Simulation summary

Calculations on Ir2Ca3Si4 in C2/m with r2SCAN yield a wavelength (dip in reflectance) of 490 nm and a reflectance (dip in reflectance) of 38 %.
Calculations on AlZnAu2 in P4mm with r2SCAN yield a wavelength (dip in reflectance) of 560 nm and a reflectance (dip in reflectance) of 60 %.
Calculations on Al4AuPtCa2 in Amm2 with r2SCAN yield a wavelength (dip in reflectance) of 610 nm and a reflectance (dip in reflectance) of 46 %.
Calculations on ScNiPtZn in I-4m2 with r2SCAN yield a wavelength (dip in reflectance) of 450 nm and a reflectance (dip in reflectance) of 44 %.
With r2SCAN, we obtain for In2Au2Mg in Pmmn a wavelength (dip in reflectance) of 490 nm and a reflectance (dip in reflectance) of 62 %.
Calculations on Mn4V3Nb in Pmmm with r2SCAN yield a wavelength (dip in reflectance) of 530 nm and a reflectance (dip in reflectance) of 47 %.
Calculations on SnAuSc4N in Cmcm with r2SCAN yield a wavelength (dip in reflectance) of 630 nm and a reflectance (dip in reflectance) of 45 %.
With r2SCAN, we obtain for ScAgGa in C2/m a wavelength (dip in reflectance) of 440 nm and a reflectance (dip in reflectance) of 40 %.